{"formula": "ferroelectric Pca2_1 Hf0.5Zr0.5O2(001) film sandwiched between O-terminated RuO2(100) electrodes under short-circuit conditions", "case": "8 cation planes thick, ordered alloy, rutile RuO2 strained to fit the film, abrupt single-domain model, polarization counted from cubic fluorite, with 1/2 O removed and 1/2 F added for each outermost cation at its top interface, polarized toward the top interface", "xc": "TASK on r2SCAN+rVV10 geometries", "remark": "not checked against measurements; an electrode reconstructed", "out-of-plane electric field in the film (negative if it opposes the polarization) [MV/cm]": -8.7}
{"formula": "a shorted capacitor of polar (Pca21) Hf0.5Zr0.5O2 (111) between Rh(111) electrodes", "case": "6 cation planes thick, ordered alloy, fcc Rh strained to fit the film, abrupt single-domain model, polarization counted from cubic fluorite, with 1/2 O removed and 1/2 N added for each outermost cation at its top interface, polarized toward the top interface", "xc": "RPBE on r2SCAN+rVV10 geometries", "remark": "not checked against measurements", "out-of-plane electric field in the film (negative if it opposes the polarization) [MV/cm]": -1.7}
{"formula": "shorted thin-film capacitor of wurtzite-structured Ga0.67Sc0.33N(0001) with Al-terminated NiAl(001) as top and bottom electrodes", "case": "8 cation planes thick, ordered alloy with zigzag chains of the rarer cation, CsCl-type NiAl strained to fit the film, abrupt single-domain model", "xc": "PBEsol on r2SCAN+rVV10 geometries", "remark": "not checked against measurements", "out-of-plane electric field in the film (negative if it opposes the polarization) [MV/cm]": 5.1}
{"formula": "Mo(110)/w-Al0.67Sc0.33N(0001)/Mo(110) capacitor in short circuit", "case": "8 cation planes thick, ordered alloy with zigzag chains of the rarer cation, bcc Mo strained to fit the film, single domain, with Si in place of all the outermost cations at its top interface, polarized away from the top interface", "xc": "RPBE on r2SCAN+rVV10 geometries", "remark": "not checked against measurements; an interface reacted", "out-of-plane electric field in the film (negative if it opposes the polarization) [MV/cm]": 2.9}